Computed values

Within r2SCAN+rVV10, vanadium disulfide (VS$_{2}$) [I$\bar{4}$m2, tetragonal] is found to have a density of 3.57 g/cm³, an energy above competing phases of 59 meV/atom, a cohesive energy of 4.70 eV/atom and a states at Fermi level of 0.36 per eV per atom.

Mn22RuB6 [Cm] was studied in DFT-r2SCAN, where its shear modulus equals 101 GPa and its Young's modulus equals 238 GPa.

BaCuFeF$_{6}$ [Pnma, orthorhombic] was studied in r2SCAN+U, where its density equals 4.94 g/cm³ and its states at Fermi level equals 0.193 per eV per atom.

TiAg$_{5}$Hg [P4/mmm, tetragonal] was studied in DFT-r2SCAN, where its energy of formation equals 0.16 eV/atom.

Zn2InAsN4 [Pmn21] was studied in DFT-r2SCAN, where its bulk modulus equals 163 GPa.

Co$_{2}$HfIn [Fm$\bar{3}$m, cubic] was studied in DFT-r2SCAN, where its largest atomic moment equals 1.38 μB, its magnetisation equals 0.00 T, its size of the spin polarisation at Fermi level equals 0.00 % and its lead of parallel spins over the best other order equals -88 meV per magnetic atom.

Within DFT-HSE06, Zn2SiO4 [P4122] is found to have a calculated band gap of 4.55 eV. In experiments on Zn2SiO4 (willemite, R-3), the band gap is 5.4 eV.

Within DFT-r2SCAN, a (110)-oriented Ta$_{3}$W surface [P4/nmm, tetragonal] is found to have a work function of 4.84 eV.